Simulation summary

With transition-state theory on HSE06-D3(BJ)//r²SCAN+rVV10, we obtain for the reaction SnH4(g) + H* → SnH3* + H2(g) (exchange with a surface group; the molecule's Sn atom gives one of its own H atoms to the leaving group, and takes the surface's) at a surface Si atom on hydrogen-covered (111) surface of silicon (A_cell = 1.15 nm²) (remark: not checked against measurements) a log10 of the pseudo-first-order rate constant (s⁻¹) for reaction of a free site with the gas at 1 Torr and 400 °C of -9.0, a log10 of the pseudo-first-order rate constant (s⁻¹) for reaction of a free site with the gas at 1 Torr and 600 °C of -5.7, a log10 of the pseudo-first-order rate constant (s⁻¹) for reaction of a free site with the gas at 1 Torr and 800 °C of -3.6, a log10 of the pseudo-first-order rate constant (s⁻¹) for reaction of a free site with the gas at 1 Torr and 1000 °C of -2.1, a log10 of the rate constant (s⁻¹) for reaction from the adsorbed state at 400 °C of -2.0 and a log10 of the rate constant (s⁻¹) for reaction from the adsorbed state at 600 °C of 1.5.
With transition-state theory on rev-vdW-DF2//r²SCAN+rVV10, we obtain for the etch step (*O)3SiF + CF4(g) → (*O)2SiF2 + *OCF3 (CF4 breaking the Si-O back bond) on amorphous SiO2 surface bearing 4.1 OH per square nanometer (Si site with initial bond lengths Si-F 1.58 Å and Si-O 1.60, 1.61, 1.63 Å, breaking the 1.63 Å bond, 1.45 nm² cell) (remark: r2SCAN+rVV10 missed its lab check on barriers; one patch of a glass that a learned potential made; one site of one small amorphous model; the reference surface relaxed to a lower form; the surface is metastable, as it has a lower form) a log₁₀[r(1 Torr, 25 °C)/s⁻¹] for reaction from the gas phase (r per free site) of -42.7, a log₁₀[r(1 Torr, 250 °C)/s⁻¹] for reaction from the gas phase (r per free site) of -23.4, a log₁₀[r(1 Torr, 600 °C)/s⁻¹] for reaction from the gas phase (r per free site) of -12.9, a log10 of the rate constant in s⁻¹ for reaction from the adsorbed state at 25 °C of -36.7, a log10 of the rate constant in s⁻¹ for reaction from the adsorbed state at 250 °C of -15.9 and a log10 of the rate constant in s⁻¹ for reaction from the adsorbed state at 600 °C of -4.7.
Calculations on the etch step (*Ge)(*GeH)2Ge(OCH3) + H2O(g) → (*Ge)(*GeH)Ge(OCH3)(OH) + *GeH2 (H2O breaking the Ge-Ge chain bond) on Ge(110), with one H on each top Ge atom (1.36 nm² cell) with transition-state theory on HSE06-D3(BJ)//r²SCAN+rVV10 (remark: r2SCAN+rVV10 missed its lab check on barriers) yield a log₁₀[r(1 Torr, 25 °C)/s⁻¹] for reaction from the gas phase (r per free site) of -29.1, a log₁₀[r(1 Torr, 250 °C)/s⁻¹] for reaction from the gas phase (r per free site) of -15.6, a log₁₀[r(1 Torr, 600 °C)/s⁻¹] for reaction from the gas phase (r per free site) of -8.2, a log10 of the rate constant in s⁻¹ for reaction from the adsorbed state at 25 °C of -23.2 and a log10 of the rate constant in s⁻¹ for reaction from the adsorbed state at 250 °C of -8.4.